First-principles data

Formula, Symmetry, Functional, Formation energy per atom [eV/atom]
AgHgScI6, P312, r2SCAN+rVV10, -0.78
(HF)3(NF3), "P21, monoclinic", r2SCAN+D4, -1.21